First-principles data

At the PW91 level, L10 AgPd shows a calculated VBM–CBM gap of 0.00 eV.
At the r2SCAN level, a neutral tellurium-on-zinc antisite defect (Te_Zn) in Zn₂Cd₃S₄Te [I4̄m2] (30-atom simulation cell, with respect to the elemental phases) (remark: doubtful: it includes the strain energy of another functional's geometry) shows a ΔEf of 3.57 eV.